Computed values

| compound | case | functional | remark | quadrupole coupling C_Q of ¹⁷O [MHz] |
|---|---|---|---|---|
| a-InGaZnO4 at a low density of 4.75 g/cm³ | O atom (bonded to 1 In and 2 Zn at 1.91 to 2.08 Å), sample 8, generated by quenching, no defect introduced | HSE06 on r2SCAN geometries | such values missed their lab check; a learned potential made the glass | 6.21 |